Ba3Sn2O7 (I4/mmm) | a search for surface states (r2SCAN) | theoretical intrusion of empty surface bands into the bulk gap 0.00 eV | theoretical band gap narrowing due to occupied surface states 0.11 eV | theoretical total extent of surface states into the band gap 0.11 eV
orthorhombic calcium stannate | a search for surface states (r2SCAN) (remark: may differ on a face or cut of like energy) | theoretical intrusion of empty surface bands into the bulk gap 1.01 eV | theoretical band gap narrowing due to occupied surface states 0.33 eV | theoretical total extent of surface states into the band gap 1.34 eV